DFT results

Cd5S4Se in I-4 was studied in Stillinger-Weber (force field), where its K_0 equals 59 GPa.

Pd3Au7 in C2/m was studied in PBEsol, where its K_0 equals 185 GPa.

monoclinic ordered SnS₀.₅Se₁.₅ in Cm was studied in rVV10, where its K_0 equals 35 GPa.

orthorhombic YMoN₃ (yttrium molybdenum nitride) in Cmcm was studied in optPBE-vdW, where its K_0 equals 144 GPa.

tetragonal Ti₃Fe₂Ga intermetallic in P4/mmm was studied in PBEsol, where its K_0 equals 171 GPa.

rhombohedral InGaSSe₂ in R3m was studied in PET-OMat-S+D3(BJ) (machine-learned potential), where its K_0 equals 32 GPa.

tetragonal Ti₃MoCu₂ intermetallic in P4/mmm was studied in r²SCAN, where its K_0 equals 148 GPa.

Within PBEsol, monoclinic ordered In₀.₅Al₀.₅P₀.₂₅Sb₀.₇₅ in Cm is found to have a K_0 of 53 GPa.

Within PET-OMAD-S+D3(BJ) (machine-learned potential), rhombohedral Al₂SnBr₆ (aluminum tin bromide) in R3 is found to have a K_0 of 13 GPa.

tetragonal Ta₂NbSi₂ (tantalum niobium silicide) in P4/mbm was studied in r²SCAN, where its K_0 equals 217 GPa.

YB2C in Pbam was studied in PBEsol, where its K_0 equals 188 GPa.

Ru7Ir3 in P-6m2 was studied in PBEsol, where its K_0 equals 360 GPa.